We ran r2SCAN+rVV10 on monoclinic Sr$_{3}$Au$_{4}$Bi$_{2}$ (#12) and found that its states at the Fermi level is 0.27 per eV per atom.

We ran r2SCAN+rVV10 on Cs2SbCl6 (I41/amd) and found that its states at the Fermi level is 0.27 per eV per atom.

When cubic La$_{12}$Co$_{6}$Ga (#204) is calculated with DFT (r2SCAN), the states at the Fermi level is 0.81 per eV per atom.

We ran DFT (r2SCAN) on trigonal Li$_{6}$MgPb$_{2}$ (#164) and found that its states at the Fermi level is 0.18 per eV per atom.

When tetragonal Mg$_{4}$SnSb (#123) is calculated with DFT (r2SCAN), the states at the Fermi level is 0.40 per eV per atom.

We ran DFT (r2SCAN) on hexagonal SrLa$_{2}$Ag$_{6}$ (#191) and found that its states at the Fermi level is 0.70 per eV per atom.

When monoclinic ZrAgZn$_{11}$ (#12) is calculated with DFT (r2SCAN), the states at the Fermi level is 0.20 per eV per atom.

We ran DFT (r2SCAN) on Ir3InB2 (Pmma) and found that its states at the Fermi level is 0.29 per eV per atom.

We ran DFT (r2SCAN) on Ca3ZnAl4 (Pmmn) and found that its states at the Fermi level is 0.23 per eV per atom.

When orthorhombic BaAl$_{2}$Sn$_{2}$ (#62) is calculated with DFT (r2SCAN), the states at the Fermi level is 0.14 per eV per atom.

When orthorhombic Mg$_{2}$InGa$_{6}$ (#71) is calculated with DFT (r2SCAN), the states at the Fermi level is 0.31 per eV per atom.

When tetragonal MnRh$_{2}$Ir (#123) is calculated with DFT (r2SCAN), the states at the Fermi level is 0.95 per eV per atom.

When tetragonal Ba$_{2}$Ag$_{3}$Zn$_{4}$Sn (#115) is calculated with DFT (r2SCAN), the states at the Fermi level is 0.48 per eV per atom.

When orthorhombic Ca$_{2}$PdPtZn (#44) is calculated with DFT (r2SCAN), the states at the Fermi level is 0.40 per eV per atom.

We ran DFT (r2SCAN) on orthorhombic Zr$_{4}$V$_{3}$Mn$_{5}$ (#38) and found that its states at the Fermi level is 0.69 per eV per atom.

We ran DFT (r2SCAN) on monoclinic LaPdScS$_{3}$ (#11) and found that its states at the Fermi level is 0.097 per eV per atom.

We ran DFT (r2SCAN) on monoclinic Ca2 Ge1 Rh1 Sn1 (C2/m, #12) and found that its states at the Fermi level is 0.38 per eV per atom.

When monoclinic HfFe$_{3}$Si$_{2}$ (#12) is calculated with DFT (r2SCAN), the states at the Fermi level is 0.38 per eV per atom.

When tetragonal Cr$_{2}$Ni$_{9}$Al (#123) is calculated with DFT (r2SCAN), the states at the Fermi level is 0.98 per eV per atom.

We ran DFT (r2SCAN) on rhombohedral Ca$_{2}$RuZn$_{3}$ (#166) and found that its states at the Fermi level is 0.46 per eV per atom.

When rhombohedral CuMnSeS (#160) is calculated with DFT (r2SCAN), the states at the Fermi level is 0.49 per eV per atom.

We ran DFT (r2SCAN) on cubic ZrFe$_{4}$In (#216) and found that its states at the Fermi level is 1.04 per eV per atom.

When monoclinic Sr$_{3}$Ir$_{2}$Sn$_{4}$ (#12) is calculated with DFT (r2SCAN), the states at the Fermi level is 0.51 per eV per atom.

We ran DFT (r2SCAN) on tetragonal Pt$_{2}$MnAl (#139) and found that its states at the Fermi level is 0.26 per eV per atom.